Simulation summary

Hf$_{3}$Nb$_{3}$TiC$_{7}$ [Cm, #8]; r2SCAN-L; density of states within about 0.4 eV of the Fermi energy 0.256 states/eV per atom
Ca$_{4}$Ag$_{2}$InGa [R-3m, #166], Si$_{\mathrm{Ga}}$, 1 in 4; r2SCAN; density of states within about 0.4 eV of the Fermi energy 0.566 states/eV per atom
β-LaYbS$_{3}$, Ba$_{\mathrm{La}}$, 1 in 6; r2SCAN (remark: doubtful); density of states within about 0.4 eV of the Fermi energy 2.441 states/eV per atom
Mg$_{2}$LaPd [Cmcm, #63], Al$_{\mathrm{Mg}}$, 1 in 12; PBEsol+SOC; density of states within about 0.4 eV of the Fermi energy 0.564 states/eV per atom
NiPtTe$_{10}$ [C2/m, #12]; r2SCAN+rVV10; density of states within about 0.4 eV of the Fermi energy 0.380 states/eV per atom
Sn$_{2}$Si$_{7}$C [R3m, #160]; r2SCAN; density of states within about 0.4 eV of the Fermi energy 0.105 states/eV per atom
Ba$_{2}$Pd$_{6}$BAs [C2/m, #12], neutral V$_{\mathrm{Pd}}$, 30-atom cell; PBEsol; density of states within about 0.4 eV of the Fermi energy 0.491 states/eV per atom
Mg$_{5}$Sn$_{2}$ [C2/c, #15], neutral Mg$_{\mathrm{Sn}}$, 28-atom cell; SCAN+rVV10; density of states within about 0.4 eV of the Fermi energy 0.347 states/eV per atom
Ti5Ge3 [P63/mcm], Ir substituting for Ge, 1 in 12; HSE06; density of states within about 0.4 eV of the Fermi energy 0.475 states/eV per atom
Ni5SiAs [P4/mmm], P substituting for As, 1 in 4; PBEsol; density of states within about 0.4 eV of the Fermi energy 0.523 states/eV per atom
Zr3Re8Al [P3m1]; PBEsol; density of states within about 0.4 eV of the Fermi energy 0.753 states/eV per atom
Ti2Sn2SSe7 [P3m1], neutral Se interstitial, 36-atom cell; rVV10 (remark: doubtful: the cells may differ in a second way, such as a distortion that only some of them made, so their differences needn't come from the stated change); density of states within about 0.4 eV of the Fermi energy 0.386 states/eV per atom
cubic BaNbO$_{3}$, Mn$_{\mathrm{Nb}}$, 12.5% Mn; r2SCAN; density of states within about 0.4 eV of the Fermi energy 0.237 states/eV per atom; spin polarization near E$_{F}$ -21.68 %; largest local magnetic moment (spin contribution) 4.259 μ_B
CrFeRh$_{14}$ [P4/mmm, #123], neutral Fe$_{\mathrm{Rh}}$ (site 2 of 5), 32-atom cell; PBEsol; density of states within about 0.4 eV of the Fermi energy 1.202 states/eV per atom; spin polarization near E$_{F}$ 9.16 %; total spin magnetic moment of the cell 10.56 μ_B; largest local magnetic moment (spin contribution) 2.936 μ_B
Ba3Zn4Si4 [Immm], neutral Zn vacancy (3-fold site), 33-atom cell; r2SCAN; density of states within about 0.4 eV of the Fermi energy 0.339 states/eV per atom
BaAgO$_{2}$ [Cmmm, #65]; r2SCAN; density of states within about 0.4 eV of the Fermi energy 0.172 states/eV per atom; polycrystalline shear modulus in the Voigt-Reuss-Hill approximation 50.45 GPa; E$_{Hill}$ 128.7 GPa; VRH Poisson's ratio 0.276; longitudinal sound speed in the polycrystalline material 4.867 km/s; polycrystalline transverse sound velocity 2.709 km/s
BiRu$_{2}$AlO$_{6}$ [R3, #146]; r2SCAN; density of states within about 0.4 eV of the Fermi energy 0.379 states/eV per atom; spin polarization near E$_{F}$ -87.05 %; largest local magnetic moment (spin contribution) 0.813 μ_B
Ge$_{3}$Si$_{2}$C [I-4m2, #119]; HSE06; density of states within about 0.4 eV of the Fermi energy 0.020 states/eV per atom
YPdSn [P31m], neutral Sn vacancy, 27-atom cell; r2SCAN+SOC; density of states within about 0.4 eV of the Fermi energy 0.459 states/eV per atom
TiMo$_{3}$ [Fm-3m, #225], Sc$_{\mathrm{Ti}}$, 1 in 8; AM05; density of states within about 0.4 eV of the Fermi energy 0.850 states/eV per atom
HfTa$_{2}$WSi$_{2}$ [Fmm2, #42], neutral Si$_{\mathrm{Ta}}$, 36-atom cell; HSE06; density of states within about 0.4 eV of the Fermi energy 0.434 states/eV per atom
Hf5GaSb3 [P63/mcm], Pb substituting for Sb, 1 in 12; HSE06; density of states within about 0.4 eV of the Fermi energy 0.320 states/eV per atom
A15 Nb3Si [Pm-3n]; MS-B86bl; density of states within about 0.4 eV of the Fermi energy 1.067 states/eV per atom
TaW3Se6Te2 [P-6m2], Fe substituting for W (next to 3 Se and 3 Te), 1 in 9; HSE06 (remark: doubtful: the cells may be in different spin or electronic states, so their differences needn't come from the stated change); density of states within about 0.4 eV of the Fermi energy 0.162 states/eV per atom; spin polarization near E$_{F}$ -61.21 %; total spin magnetic moment of the cell 0.554 μ_B
Mo3Al2C [P4132], In substituting for Al, 1 in 8; HSE06; density of states within about 0.4 eV of the Fermi energy 0.471 states/eV per atom
CaAgF$_{4}$ [I4/mcm, #140]; PBEsol; density of states within about 0.4 eV of the Fermi energy 0.437 states/eV per atom
Ti$_{4}$AgC$_{3}$ [P6$_{3}$/mmc, #194], Au$_{\mathrm{Ag}}$, 25% Au; r2SCAN; density of states within about 0.4 eV of the Fermi energy 0.423 states/eV per atom
C15 TiCo$_{2}$, As$_{\mathrm{Co}}$, 1 in 16; PBEsol; density of states within about 0.4 eV of the Fermi energy 1.341 states/eV per atom
BaMgPdZn [R3m, #160], neutral Mg$_{\mathrm{Pd}}$, 32-atom cell; PBEsol; density of states within about 0.4 eV of the Fermi energy 0.560 states/eV per atom
famatinite-type Cu$_{3}$AsSe$_{4}$, Cd$_{\mathrm{Cu}}$ (site 1 of 2), 6.67% Cd; HSEsol (remark: doubtful: the average over energy may be far from the value at the Fermi level itself, and can even change the other way); density of states within about 0.4 eV of the Fermi energy 0.149 states/eV per atom
TaNb$_{3}$Al$_{12}$ [P2/m, #10], neutral Nb$_{\mathrm{Al}}$ (site 6 of 6), 32-atom cell; HISS; density of states within about 0.4 eV of the Fermi energy 0.138 states/eV per atom
ScVPd14 [P4/mmm], neutral Sc-on-Pd antisite (site 3 of 5), 32-atom cell; AM05; density of states within about 0.4 eV of the Fermi energy 1.042 states/eV per atom; spin polarization near E$_{F}$ 7.76 %; total spin magnetic moment of the cell 1.924 μ_B; largest local magnetic moment (spin contribution) 0.814 μ_B